We ran r²SCAN on InAs (F-43m) with 6.25% of the As atoms replaced by S (1.1×10²¹ cm⁻³) (ordered neutral dopants, r2SCAN+rVV10 lattice parameters of the pristine host, spin-orbit coupling neglected) (remark: not checked against measurements; the sampled k-points may miss some valleys) and found that its ε_F − ε_c is 1.432 eV.

When an In atom (bonded to 6 O at 2.07 to 2.31 Å) in melt-quenched amorphous InGaZnO4 (quench rate 270 K/ps) (melt-quench model no. 5, without defects) is calculated with r²SCAN (remark: such values missed their lab check, which had only other elements; a learned potential made the glass; the sign means little, as η is near 1), the ¹¹⁵In quadrupolar coupling constant C_Q is -161 MHz and the EFG tensor asymmetry is 0.92.

When the reaction Mo(EtCp)2* + H* → Mo(EtCp)* + EtCpH* on Mo(110) (EtCpH: 1-ethylcyclopentadiene) is calculated with r2SCAN+rVV10//rev-vdW-DF2 (remark: the same calculation in rev-vdW-DF2 missed its lab check; the saddle is only one stage's, and another may be higher; DFT didn't follow the whole path), the activation energy relative to the separately adsorbed reactants is 1.92 eV.

When an O atom (of a hydroxyl; neighbours Zn at 2.08 Å (which has 4 O), In at 2.18 Å (5 O), In at 2.35 Å (6 O); H at 0.985 Å; 0.99 Å from the defect) at interstitial H (charge +1; as a hydroxyl; nearest metals In at 2.5 Å, In at 2.7 Å, Zn at 2.7 Å, In at 2.9 Å and In at 3.1 Å) in amorphous phase of In-Ga-Zn-O with 10:1:1 cation stoichiometry is calculated with r²SCAN (remark: such values missed their lab check; a learned potential made the glass), the oxygen-17 quadrupolar coupling C_Q is -5.23 MHz and the EFG tensor asymmetry is 0.50.